First-principles data

r²SCAN+rVV10, for its lowest face gives MgZnO4H4 (P-3m1) a surface energy of 0.32 J/m2. HSE06 gives As8O4 (I-42m) a calculated bandgap of 1.7 eV. r²SCAN+rVV10 gives IrY2I2 (P-3m1) a magnetic moment of 0.0 μB/atom. r2SCAN gives Hf2CoGa8 (P4/mmm) a mean atomic volume of 16 Å³/atom.